First-principles data

tetragonal intermetallic HfPt6Al [P4/mmm]
functional: r2SCAN
mean Bader charge (Hf): 2.00 e
mean Bader charge (Pt): -0.68 e
mean Bader charge (Al): 2.10 e

CdSnAsP [Cc]
functional: r²SCAN+rVV10
mean Bader charge (Cd): 0.60 e
mean Bader charge (Sn): 0.95 e
mean Bader charge (As): -0.71 e
mean Bader charge (P): -0.84 e

monoclinic MnNbS4 (manganese niobium sulfide) [P2/m]
functional: r²SCAN+rVV10
mean Bader charge (Mn): 1.32 e
mean Bader charge (Nb): 1.99 e
mean Bader charge (S): -0.83 e

rhombohedral Ba3AcInS6 (barium actinium indium sulfide) [R-3c]
functional: r²SCAN+rVV10
mean Bader charge (Ba): 1.49 e
mean Bader charge (In): 1.37 e
mean Bader charge (Ac): 2.02 e
mean Bader charge (S): -1.31 e

rhombohedral intermetallic YCoIr2Ga4 [R-3m]
functional: r2SCAN
mean Bader charge (Y): 1.72 e
mean Bader charge (Co): 0.03 e
mean Bader charge (Ir): -1.46 e
mean Bader charge (Ga): 0.29 e

tetragonal intermetallic Ag6InAl [P4/mmm]
functional: r2SCAN
mean Bader charge (Ag): -0.24 e
mean Bader charge (In): 0.44 e
mean Bader charge (Al): 1.01 e

ZrV2P [Cmcm]
functional: r2SCAN
mean Bader charge (Zr): 1.23 e
mean Bader charge (V): 0.36 e
mean Bader charge (P): -1.95 e

monoclinic intermetallic Mg8Pt2Au [C2/m]
functional: r2SCAN
mean Bader charge (Mg): 1.48 e
mean Bader charge (Pt): -4.16 e
mean Bader charge (Au): -3.54 e

orthorhombic intermetallic Mg6NiIn3 [Pnnm]
functional: r2SCAN
mean Bader charge (Mg): 1.39 e
mean Bader charge (Ni): -3.42 e
mean Bader charge (In): -1.64 e

orthorhombic intermetallic Sr2PdAuAl4 [Amm2]
functional: r2SCAN
mean Bader charge (Sr): 1.34 e
mean Bader charge (Pd): -3.07 e
mean Bader charge (Au): -3.27 e
mean Bader charge (Al): 0.91 e

Y4Pd3Pt [Pm]
functional: r2SCAN
mean Bader charge (Y): 1.67 e
mean Bader charge (Pd): -1.57 e
mean Bader charge (Pt): -1.96 e

Ca2Pt4SnSi3 [P-4m2]
functional: r2SCAN
mean Bader charge (Ca): 1.45 e
mean Bader charge (Pt): -1.48 e
mean Bader charge (Sn): 0.69 e
mean Bader charge (Si): 0.78 e

La4RhAg [F-43m]
functional: r2SCAN
mean Bader charge (La): 0.80 e
mean Bader charge (Rh): -1.94 e
mean Bader charge (Ag): -1.21 e

tetragonal Rh2ZnSi (rhodium zinc silicide) [P4/mmm]
functional: r2SCAN
mean Bader charge (Rh): -0.77 e
mean Bader charge (Zn): 0.44 e
mean Bader charge (Si): 1.10 e

monoclinic boron oxyfluoride [Cm]
functional: r²SCAN+rVV10
mean Bader charge (B): 2.46 e
mean Bader charge (O): -1.61 e
mean Bader charge (F): -0.85 e

tetragonal Ni9PtGe2 (nickel platinum germanide) [P4/mmm]
functional: r2SCAN
mean Bader charge (Ni): 0.03 e
mean Bader charge (Pt): -0.66 e
mean Bader charge (Ge): 0.18 e

Rb4AuBrCl2 [I4/mmm]
functional: r²SCAN+rVV10
mean Bader charge (Rb): 0.83 e
mean Bader charge (Au): -0.78 e
mean Bader charge (Br): -0.82 e
mean Bader charge (Cl): -0.86 e

monoclinic Cs2ThCl8 (cesium thorium chloride) [C2/m]
functional: r²SCAN+rVV10
mean Bader charge (Cs): 0.89 e
mean Bader charge (Th): 2.62 e
mean Bader charge (Cl): -0.55 e

monoclinic Ca3Th2UN6 (calcium thorium uranium nitride) [C2/m]
functional: r2SCAN
mean Bader charge (Ca): 1.43 e
mean Bader charge (Th): 2.24 e
mean Bader charge (U): 2.26 e
mean Bader charge (N): -1.84 e

LaAgGa6 [P4/mmm]
functional: r2SCAN
mean Bader charge (La): 1.48 e
mean Bader charge (Ag): -0.57 e
mean Bader charge (Ga): -0.15 e

Ag2PdO2 [C2/m]
functional: r2SCAN
mean Bader charge (Ag): 0.51 e
mean Bader charge (Pd): 0.88 e
mean Bader charge (O): -0.95 e

AgBiGe2Se6 [C2/c]
functional: r²SCAN+rVV10
mean Bader charge (Ag): 0.39 e
mean Bader charge (Bi): 1.17 e
mean Bader charge (Ge): 1.01 e
mean Bader charge (Se): -0.60 e

tetragonal Sr2CaPN [P4/mmm]
functional: r2SCAN
mean Bader charge (Sr): 1.39 e
mean Bader charge (Ca): 1.40 e
mean Bader charge (P): -2.13 e
mean Bader charge (N): -2.04 e

monoclinic Ag2BiScSe4 (silver bismuth scandium selenide) [P2/m]
functional: r2SCAN
mean Bader charge (Ag): 0.44 e
mean Bader charge (Bi): 1.14 e
mean Bader charge (Sc): 1.81 e
mean Bader charge (Se): -0.96 e